Simulation summary

In the lab, PbSe (Fm-3m) shows a band gap of 0.28 eV (300 K). At the DFT-PBEsol level, B1 PbSe shows a theoretical VBM–CBM gap of 0.17 eV.
In experiments on bulk ZnS (2H, P63mc), the band gap is 3.91 eV (2 K, gap at Gamma). At the HSE06@PBE level, the (10-10) wurtzite ZnS surface (9.8 Å thick film) shows a theoretical VBM–CBM gap of 3.47 eV.
When bulk CaSb2O6 (layered structure, P-31m) is measured, the band gap is 3.6 eV. According to HSE06@PBE, the (11-20) surface of PbSb2O6-type CaSb2O6 [P-31m] (10.5 Å film) has a theoretical VBM–CBM gap of 3.57 eV.
According to optB88-vdW, Ga5N2PSbAs [No. 8] has a theoretical VBM–CBM gap of 0.00 eV.